Crystal; Symmetry; Theory; Remark; Electronic density of states near the Fermi level (within about 0.4 eV) [states/eV per atom]
Te₂SO₉; Cmmm; RPBE; doubtful; 0.275